First-principles data

The (321) facet of Ta2Si (I4/mcm) was studied in r²SCAN, where its E_surf equals 2.91 J m-2.

Within r²SCAN, the (01-12) surface of Sn15GeS32 (R-3m) is found to have an E_surf of 0.41 J m-2.

Within r²SCAN, the (103) facet of PrNi2P2 (I4/mmm) (NSP calculation) is found to have an E_surf of 0.95 J m-2.

Within r²SCAN, the (112) facet of Fe2BeSi (I4/mmm) is found to have an E_surf of 2.11 J m-2.